DFT results

Within PBEsol ΔSCF on r²SCAN+rVV10 geometries, a Ga atom (in C2H6Ga; bonded to 2 C, and to 2 O of the surface) of reacted GaMe3 (split into C2H6Ga (on O) and CH3 (on Ga)) on pristine surface of amorphous InGaZnO4 (surface coverage 0.86 nm⁻²) (remark: its lab check passed, but had no case like this; one small patch, and a learned potential made the glass; other products may be lower) is found to have a core-level Ga 2p3/2 binding-energy shift (relative to the substrate's own line) of 0.04 eV.

Within PBEsol ΔSCF on r²SCAN+rVV10 geometries, a surface Ga atom (bonded to 3 N, and to N of the adsorbate; level with the adsorbate-free surface's top heavy atom; Ga-N 1.87 to 1.98 Å, Ga-adsorbate N 2.04 Å; one of 2 alike) beside the adsorbed product of the step Hf(NMe2)4 → Hf(NMe2)3* + NMe2* on bare GaN(10-10) (coverage 1.01 per nm²) (remark: its lab check passed, but had no case like this; the product may have lower forms) is found to have a core-level Ga 2p3/2 binding-energy shift (relative to the substrate's own line) of 0.06 eV.